First-principles data

With rev-vdW-DF2, we obtain for HCOO adsorbed on Mo(321) precovered with 7.2 Cl per nm² (1.11 nm² cell) a shortest bond from adsorbate O to surface Mo of 2.11 Å, a longest O-C bond length within the adsorbate of 1.27 Å and a C-H bond length within the adsorbate of 1.10 Å.

Calculations on diffusion of the pair of substitutional P and a vacancy on Ni sites along the (110) twin boundary in MnP-type NiSi with DFT-r2SCAN (remark: not checked against measurements; a path might leave an antisite behind) yield a migration barrier (along [001]) of 2.12 eV and a migration barrier (along [1-10]) of 2.12 eV.

With rev-vdW-DF2//r2SCAN+rVV10, we obtain for the removal of one surface atom as SiBr4(g) on Br-covered CoSi2(111), Si-Co-Si trilayer terminated (12.8 Br per nm², starting from the bare surface) (1.10 nm² supercell) (remark: not checked against measurements; a rebuilt layer, which a real surface needn't reach; an upper bound) a removal energy (at the easiest site found, with any ligands taken from the surface) of 0.21 eV.

Calculations on the etch step (*O)3SiF + HF(g) + H2O(g) → (*O)2SiF2 + *OH + H2O(g) (HF breaking the Si-O back bond, with H2O as the proton's relay; biaxially strained by +2%) on α-cristobalite SiO2(101) with 4.9 single silanols per nm² (1.70 nm² cell) with RPBE//r2SCAN+rVV10 (remark: r2SCAN+rVV10 missed its lab check on barriers; a better way to the gas may need less; a higher saddle may lie on the way; a lower path may exist) yield an overall barrier (largest rise from any state to a later one, desorption included) of 1.49 eV.

Calculations on a sulfur–copper defect pair (S_{O}–Cu_{Zn}) in wurtzite ZnO (charge 0, spin 1/2, about Cs symmetry, nucleus: O with 4 Zn at 1.96 to 1.98 Å, 5.33 Å from the atom with the most spin, mean of 2 alike) with r2SCAN on HSE06 geometries (remark: in a test radical the isotropic part was over 25% off the all-electron value) yield an isotropic ¹⁷O hyperfine coupling a of -3.87 MHz and an axial ¹⁷O hyperfine coupling b (A∥ = a + 2b) of -1.17 MHz.

With DFT-HSE06, we obtain for cobalt replacing silicon (Co_{Si}) in zinc-blende SiGe [F-43m, no. 216] (an ordered alloy, charge 0, spin 1/2, about C3v symmetry, nucleus: Si with 4 Ge at 2.39 to 2.40 Å, 3.92 Å from the atom with the most spin, mean of 3 alike) (remark: may be spin-contaminated; the isotropic part lacks core polarization) an isotropic ²⁹Si hyperfine coupling a of -8.36 MHz and an axial ²⁹Si hyperfine coupling b (A∥ = a + 2b) of 0.63 MHz.

With LAK on r2SCAN geometries, we obtain for an In atom (bonded to 4 O and 1 H; to 5 O without the defect; 1.97 Å from the defect) at interstitial H (charge -1; as H on metal; nearest metals In at 1.9 Å, In at 2.0 Å, In at 2.3 Å, Ga at 3.2 Å and In at 3.3 Å) in indium gallium oxide (amorphous, 2 In per 1 Ga) (remark: such values missed their lab check, which had only other elements; a learned potential made the glass; usually not the lowest form at this charge) a quadrupole coupling C_Q of ¹¹⁵In of -215 MHz.

Calculations on an Na atom inserted into amorphous W50Si20N30 (largest interstitial voids as initial sites, relaxed, arithmetic mean over sites) with PBEsol on r2SCAN geometries (remark: not checked against measurements; a learned potential made the glass; the glass settled further at some sites) yield a solution energy (against bulk Na) of 0.54 eV.

With RPBE//rev-vdW-DF2, we obtain for the reaction CH3CH2OH* → CH3CHOH* + H* on Ru(0001) precovered with 1.3 hfac per nm² (1.59 nm² cell, hfac: hexafluoroacetylacetonate) (remark: not checked against measurements) a reaction energy (each species adsorbed separately) of 0.32 eV.

With PBEsol on rescaled r2SCAN geometries, we obtain for a free-standing 1 nm diameter [0001] nanowire of Re [P63/mmc] (24 atoms per repeat) a density of states at the Fermi level of 1.24 states/(eV atom).

With harmonic transition-state theory on rev-vdW-DF2, we obtain for the fragmentation of surface-bound Nb(CH3)3Cl2 into Nb(CH3)2Cl2 and CH3 adsorbates on Si-terminated NbSi2(10-12) after preadsorption of 7.8 × 10¹⁴ Cl atoms/cm² (supercell area of 1.53 nm²) (remark: this method missed its lab check on clean surfaces' barriers; the layer has a lower arrangement that the search missed; the surface itself rearranges; any barrier to entering the layer is left out; DFT didn't follow the whole path; may be too fast, as any rise to the separated fragments isn't counted) a log10 of the reaction probability per collision from the gas (300 °C, if the layer doesn't block it) of -6.2.

With HSE06 ΔSCF on r2SCAN geometries, we obtain for an In atom (with a share of the trapped electrons; neighbours O at 2.07, 2.21, 2.21, 2.38 and 2.42 Å; nearest metal Ga at 2.86 Å; 1.81 Å from the defect) at an O vacancy with one H 3.7 Å away (charge -1; as H on metal; the missing O was bonded to 4 In; the metals nearest to the vacant site are Ga at 1.7 Å, In at 1.7 Å, In at 1.8 Å, In at 3.2 Å and Zn at 3.6 Å) in amorphous In-Ga-Zn oxide (In:Ga:Zn = 4:1:1) (remark: not checked against measurements; a learned potential made the glass; it may ionize in a larger cell; metals trap two of the electrons, and in HSE06 such forms are almost never as stable as charge +1; without the cell's charged background, about 0.2 eV higher per unit of positive charge) a core-level In 3d binding-energy shift (relative to its element's mean in the defect-free film) of -0.17 eV.